When stannite Cu2CdSiTe4 (I-42m) is calculated with r2SCAN+rVV10, the Δω = ω(compressed) − ω_0 of the highest Raman-active mode at 1% linear compression is 13.4 1/cm.
We ran r2SCAN+rVV10 on AlAsGe2 (I-42d, tetragonal) and found that its Δω = ω(compressed) − ω_0 of the highest Raman-active mode at 1% linear compression is 12.0 1/cm.
When SiW2 (I4/mcm, tetragonal) is calculated with r²SCAN, the Δω = ω(compressed) − ω_0 of the highest Raman-active mode at 1% linear compression is 20.7 1/cm.
We ran GGA-PBEsol on alpha-diplatinum silicide and found that its Δω = ω(compressed) − ω_0 of the highest Raman-active mode at 1% linear compression is 10.4 1/cm.
When SiTc2 (Pnma, orthorhombic) is calculated with r²SCAN, the Δω = ω(compressed) − ω_0 of the highest Raman-active mode at 1% linear compression is 18.8 1/cm.
We ran r²SCAN on GeSc2Te4 (C2/m, monoclinic) and found that its Δω = ω(compressed) − ω_0 of the highest Raman-active mode at 1% linear compression is 6.42 1/cm.
We ran r²SCAN on Nb2Si (I4/mcm, tetragonal) and found that its Δω = ω(compressed) − ω_0 of the highest Raman-active mode at 1% linear compression is 16.8 1/cm.
We ran r²SCAN on AcGe2 (I41/amd) and found that its Δω = ω(compressed) − ω_0 of the highest Raman-active mode at 1% linear compression is 7.97 1/cm.
We ran r2SCAN+rVV10 on Ag2HgSnSeS3 (Cm) and found that its Δω = ω(compressed) − ω_0 of the highest Raman-active mode at 1% linear compression is 14.5 1/cm.
When CaCo2Si2 (I4/mmm, tetragonal) is calculated with r²SCAN, the Δω = ω(compressed) − ω_0 of the highest Raman-active mode at 1% linear compression is 13.4 1/cm.
We ran r²SCAN on RuSi4P4 (P1) and found that its Δω = ω(compressed) − ω_0 of the highest Raman-active mode at 1% linear compression is 15.5 1/cm.
We ran r²SCAN on Ni2Si2Zr (I4/mmm, tetragonal) and found that its Δω = ω(compressed) − ω_0 of the highest Raman-active mode at 1% linear compression is 27.9 1/cm.
We ran r²SCAN on BaNi2Si2 (I4/mmm) and found that its Δω = ω(compressed) − ω_0 of the highest Raman-active mode at 1% linear compression is 8.63 1/cm.
When zinc-blende InSb (F-43m) is calculated with r2SCAN+rVV10, the Δω = ω(compressed) − ω_0 of the highest Raman-active mode at 1% linear compression is 7.29 1/cm.
When platinum digermanide (Pnnm, orthorhombic) is calculated with r²SCAN, the Δω = ω(compressed) − ω_0 of the highest Raman-active mode at 1% linear compression is 14.5 1/cm.
When fluorite-type nickel disilicide is calculated with r²SCAN, the Δω = ω(compressed) − ω_0 of the highest Raman-active mode at 1% linear compression is 21.1 1/cm.